[DFT (r2SCAN)] amorphous oxide of In and Zn in the atomic ratio 1:2, Zn atom (neighbours O at 1.94, 1.95 and 1.96 Å; H at 1.78 Å; nearest metal Zn at 3.12 Å; 1.78 Å from the defect) at an O vacancy with two H 4.1 and 4.2 Å away (charge 0; as two H on metals; the missing O was bonded to 4 In; the metals nearest to the vacant site are In at 2.3 Å, In at 2.6 Å, In at 2.6 Å, In at 2.8 Å and Zn at 3.0 Å) (remark: such values missed their lab check; a learned potential made the glass): quadrupole coupling C_Q of ⁶⁷Zn = 23.2 MHz, field-gradient asymmetry η = 0.47
[LAK on r²SCAN geometries] amorphous oxide of In and Zn in the atomic ratio 1:5, Zn atom (bonded to 4 O at 1.94 to 2.05 Å), sample 4, generated by quenching, no defect introduced (remark: such values missed their lab check; a learned potential made the glass): quadrupole coupling C_Q of ⁶⁷Zn = 15.6 MHz
[LAK on r²SCAN geometries] amorphous Ga-Zn oxide (Ga:Zn = 1:2), Zn atom (bonded to 3 O; to 4 O without the defect; 1.96 Å from the defect) at an O vacancy with one H 2.4 Å away (charge -1; as H on metal; the missing O was bonded to 1 Ga and 3 Zn; the metals nearest to the vacant site are Zn at 1.6 Å, Ga at 1.8 Å, Zn at 2.0 Å, Zn at 2.5 Å and Zn at 3.5 Å) (remark: such values missed their lab check; a learned potential made the glass; metals trap two of the electrons, and in HSE06 such forms are almost never as stable as charge +1): quadrupole coupling C_Q of ⁶⁷Zn = 17.7 MHz
[DFT (r2SCAN)] amorphous oxide of Ga and Zn in the atomic ratio 1:5, Zn atom (bonded to 4 O; 3.89 Å from the defect) at an O vacancy (charge +2; the missing O was bonded to 1 Ga and 3 Zn; nearest metals Zn at 1.8 Å, Zn at 2.1 Å, Zn at 2.3 Å, Ga at 2.5 Å and Zn at 3.2 Å) (remark: such values missed their lab check; a learned potential made the glass): quadrupole coupling C_Q of ⁶⁷Zn = -25.1 MHz, field-gradient asymmetry η = 0.56
[HSE06 on r²SCAN geometries] amorphous 1:1:4 indium-gallium-zinc oxide, Zn atom (bonded to 4 O; 3.87 Å from the defect) at an O vacancy holding two H (charge 0; as two H on metals; the missing O was bonded to 2 In and 2 Zn; nearest metals In at 2.0 Å, Zn at 2.1 Å, Zn at 2.2 Å, In at 2.9 Å and Ga at 3.1 Å) (remark: such values missed their lab check; a learned potential made the glass): quadrupole coupling C_Q of ⁶⁷Zn = 31.0 MHz
[HSE06 on r²SCAN geometries] amorphous 2:1:3 indium-gallium-zinc oxide, Zn atom (bonded to 4 O; 3.09 Å from the defect) at two interstitial H from a split H2 (charge 0; as one H on metal and a hydroxyl; the metals nearest to either H are Zn at 1.7 Å, Zn at 1.8 Å, Zn at 2.2 Å, In at 2.6 Å and In at 2.8 Å) (remark: such values missed their lab check; a learned potential made the glass): quadrupole coupling C_Q of ⁶⁷Zn = -20.3 MHz
[LAK on r²SCAN geometries] amorphous 3:1:1 indium-gallium-zinc oxide, Zn atom (bonded to 4 O; 3.64 Å from the defect) at an O vacancy with one H 2.8 Å away (charge -1; as H on metal; the missing O was bonded to 3 In; the metals nearest to the vacant site are In at 1.6 Å, In at 1.8 Å, In at 2.3 Å, In at 3.2 Å and Ga at 3.6 Å) (remark: such values missed their lab check; a learned potential made the glass; it may ionize in a larger cell; metals trap two of the electrons, and in HSE06 such forms are almost never as stable as charge +1): quadrupole coupling C_Q of ⁶⁷Zn = 24.5 MHz
[HSE06 on r²SCAN geometries] amorphous 2:1:2 indium-gallium-zinc oxide, Zn atom (bonded to 4 O; 2.75 Å from the defect) at an O vacancy (charge +2; the missing O was bonded to 3 In and 1 Zn; nearest metals Zn at 2.0 Å, In at 2.2 Å, In at 2.6 Å, Zn at 2.8 Å and In at 3.2 Å) (remark: such values missed their lab check; a learned potential made the glass): quadrupole coupling C_Q of ⁶⁷Zn = -27.6 MHz
[LAK on r²SCAN geometries] a-InGaZnO4 (cooling rate 270 K/ps), Zn atom (bonded to 4 O; 3.41 Å from the defect) at an O vacancy with one H 4.0 Å away (charge +1; as H on metal; the missing O was bonded to 1 In and 2 Zn; the metals nearest to the vacant site are Zn at 1.8 Å, In at 2.2 Å, Zn at 2.3 Å, In at 2.8 Å and Ga at 3.1 Å) (remark: such values missed their lab check; a learned potential made the glass; includes a lasting rearrangement of the glass): quadrupole coupling C_Q of ⁶⁷Zn = -23.7 MHz
[LAK on r²SCAN geometries] amorphous oxide of In and Zn in the atomic ratio 1:1, Zn atom (bonded to 3 O; 3.78 Å from the defect) at an O vacancy (charge 0; the missing O was bonded to 1 In and 2 Zn; nearest metals Zn at 1.7 Å, In at 1.8 Å, Zn at 2.3 Å, Zn at 3.4 Å and Zn at 3.5 Å) (remark: such values missed their lab check; a learned potential made the glass; the structure isn't a minimum in HSE06): quadrupole coupling C_Q of ⁶⁷Zn = 48.5 MHz
[r²SCAN with semicore states] amorphous oxide of Ga and Zn in the atomic ratio 5:1, Zn atom (bonded to 5 O at 1.95 to 2.33 Å), sample 4, generated by quenching, no defect introduced (remark: such values missed their lab check; a learned potential made the glass; the sign means little, as η is near 1): quadrupole coupling C_Q of ⁶⁷Zn = -14.1 MHz
[DFT (r2SCAN)] amorphous 1:1:2 indium-gallium-zinc oxide, Zn atom (bonded to 4 O; 3.89 Å from the defect) at an O vacancy holding one H (charge +1; as H on metal; the missing O was bonded to 1 In and 2 Zn; nearest metals Zn at 1.9 Å, Zn at 1.9 Å, In at 2.8 Å, Ga at 3.2 Å and Ga at 3.4 Å) (remark: such values missed their lab check; a learned potential made the glass): quadrupole coupling C_Q of ⁶⁷Zn = 31.1 MHz, field-gradient asymmetry η = 0.34